Calculated properties

- RuRhSn4 intermetallic (space group I422, no. 97): r2SCAN+D3(BJ) (remark: doubtful) density of states within about 0.4 eV of the Fermi level 0.425 states/eV per atom, energy of mixing from RuSn2 and RhSn2 in the I4/mcm structure -8.488 meV/atom
- Zr2S4Br3Cl (space group P1): SCAN (remark: doubtful: it includes the strain energy of another functional's geometry) formation energy -1.5 eV/atom
- Ge6SiC (space group R3m, no. 160), uniaxial ε_[0001] = +1%, ε⊥ = 0: HSE06 hybrid DFT density of states within about 0.2 eV of the Fermi level 0.056 states/eV per atom, energy relative to the unstrained cell 1.253 meV/atom, uniaxial stress, positive in tension 2.013 GPa
- Ag2InGaSeTe3 (space group P1), at 6 GPa: rVV10 theoretical band gap 0.6 eV
- Li2La2Mg2Si3Ge (space group C2, no. 5): HSE06 hybrid DFT formation energy -0.6 eV/atom
- SnTe2 (space group P21/c): HSEsol+SOC theoretical band gap 0.5 eV
- MoNb2AlC2 (molybdenum niobium aluminum carbide) (space group P3m1, no. 156): r2SCAN meta-GGA density of states within about 0.4 eV of the Fermi level 0.430 states/eV per atom
- Ru2AgCu3 (space group Amm2): r2SCAN meta-GGA (remark: without LO-TO splitting) highest zone-center phonon frequency 230 cm-1
- Al2InP2As (space group P3m1, no. 156): r2SCAN meta-GGA formation energy -0.6 eV/atom
- Ni5Al intermetallic (space group Cmmm, no. 65), -3% [001] uniaxial strain: r2SCAN meta-GGA net magnetic moment 0.4 μB/atom
- HfPt3S8 (space group P-3m1): rVV10 bulk modulus 50 GPa
- ordered In0.4Ga0.6N (space group R3m, no. 160): DFT (PBEsol) (remark: doubtful: the gap is so narrow that the bands may be inverted) mean electron effective mass 0.05 m_e
- Ti3Si (titanium silicide) (space group I4/mmm, no. 139): BEEF-vdW (remark: without LO-TO splitting) highest zone-center phonon frequency 327 cm-1
- ScNi4Cd intermetallic (space group F-43m, no. 216): N12 density of states within about 0.2 eV of the Fermi level 0.686 states/eV per atom
- TlSnI3 (thallium tin iodide) (space group R-3, no. 148): r2SCAN+rVV10 elastic Debye temperature 52.50 K
- ordered Ge0.625Si0.375 (space group Cm, no. 8), -2% biaxial strain parallel to (010): HSE06 hybrid DFT theoretical band gap 0.8 eV